r2SCAN meta-GGA run on LiAgCr2O4 (space group P-3m1) finished: lead of parallel spins with both orders on one structure = -49.5 meV per magnetic atom, change of the lead of parallel spins for each 1% more volume = 4.80 meV per magnetic atom, excess volume of parallel spins over the opposed order = 1.20 %, size of the moments with parallel spins over that in the opposed order = 1.02, share of the antiparallel order's lead that 1% more volume takes away = 9.7 %, lead of the antiparallel order, with both orders on one structure = 50 meV per magnetic atom
r2SCAN+U run on LiVF3 (space group R3c) finished: lead of parallel spins with both orders on one structure = 1.2 meV per magnetic atom, change of the lead of parallel spins for each 1% more volume = -0.01 meV per magnetic atom, size of the moments with parallel spins over that in the opposed order = 1.00, excess volume of parallel spins over the opposed order = 0.00 %
r2SCAN+U run on A-site-ordered perovskite LaMn3Cr4O12 finished: lead of parallel spins with both orders on one structure = -3.1 meV per magnetic atom, change of the lead of parallel spins for each 1% more volume = 1.72 meV per magnetic atom, excess volume of parallel spins over the opposed order = 0.43 %, size of the moments with parallel spins over that in the opposed order = 1.02, size of the change in the lead of parallel spins for 1% more volume = 1.72 meV per magnetic atom, size of the change of volume that would bring the two orders level = 1.3 %
r2SCAN+U run on Ni7O8 (space group Fm-3m) finished: lead of parallel spins with both orders on one structure = -108.8 meV per magnetic atom, change of the lead of parallel spins for each 1% more volume = 3.47 meV per magnetic atom, excess volume of parallel spins over the opposed order = 1.18 %, size of the moments with parallel spins over that in the opposed order = 1.04
r2SCAN+U run on Cs2VF5 (space group P4/mmm) finished: lead of parallel spins with both orders on one structure = -10.0 meV per magnetic atom, change of the lead of parallel spins for each 1% more volume = 0.15 meV per magnetic atom, size of the moments with parallel spins over that in the opposed order = 1.00, excess volume of parallel spins over the opposed order = 0.06 %, size of the change in the lead of parallel spins for 1% more volume = 0.15 meV per magnetic atom, size of the change of volume that would bring the two orders level = 68.3 %
r2SCAN meta-GGA run on CrO(OH) (space group R3m) finished: lead of parallel spins with both orders on one structure = -18.9 meV per magnetic atom, change of the lead of parallel spins for each 1% more volume = 3.60 meV per magnetic atom, size of the moments with parallel spins over that in the opposed order = 1.02, size of the change in the lead of parallel spins for 1% more volume = 3.60 meV per magnetic atom, size of the change of volume that would bring the two orders level = 3.1 %
r2SCAN+U run on CsNi4F12 (space group R3) finished: lead of parallel spins with both orders on one structure = 14.8 meV per magnetic atom, change of the lead of parallel spins for each 1% more volume = -0.24 meV per magnetic atom, excess volume of parallel spins over the opposed order = -0.10 %, size of the moments with parallel spins over that in the opposed order = 1.01
r2SCAN+U run on LiCrGeO4 (space group P-4m2) finished: lead of parallel spins with both orders on one structure = -40.5 meV per magnetic atom, change of the lead of parallel spins for each 1% more volume = 4.25 meV per magnetic atom, excess volume of parallel spins over the opposed order = 0.65 %, size of the moments with parallel spins over that in the opposed order = 1.02, share of the antiparallel order's lead that 1% more volume takes away = 10.5 %, lead of the antiparallel order, with both orders on one structure = 40 meV per magnetic atom
r2SCAN+U run on CdFe2O4 spinel ferrite finished: lead of parallel spins with both orders on one structure = -21.0 meV per magnetic atom, change of the lead of parallel spins for each 1% more volume = 1.21 meV per magnetic atom, excess volume of parallel spins over the opposed order = 0.27 %, size of the moments with parallel spins over that in the opposed order = 1.01, share of the antiparallel order's lead that 1% more volume takes away = 5.8 %, lead of the antiparallel order, with both orders on one structure = 21 meV per magnetic atom
r2SCAN+U run on Ac2NiCrO6 (space group I4/m) finished: lead of parallel spins with both orders on one structure = 17.0 meV per magnetic atom, change of the lead of parallel spins for each 1% more volume = -0.22 meV per magnetic atom, excess volume of parallel spins over the opposed order = -0.03 %, size of the moments with parallel spins over that in the opposed order = 1.02